Computed values

We ran r²SCAN on Al$_8$Fe$_4$La (I4/mmm) (in the ferromagnetic phase) and found that its a-axis lattice constant is 8.876 Å, its c-axis length is 5.007 Å, its mass density is 4.868 g/cc and its ⟨d$_{NN}$⟩ is 2.618 Å. Experiment gives Al8Fe4La (ThMn12 type, I4/mmm) a = 8.82 Å (X-ray diffraction).